DFT results

crystal & space group & case & functional & result \\
\hline
In3Al3As4Sb2 & Cm & Pb substituting for In (next to 2 As and 2 Sb), 1 in 9 & PET-OMat-S (machine-learned potential) & substitution energy E_sub 0.85 eV \\
A15 triniobium germanide & - & - & DFT (PBEsol) & average DOS within approximately ±0.4 eV of the Fermi level 1.108 states/eV per atom \\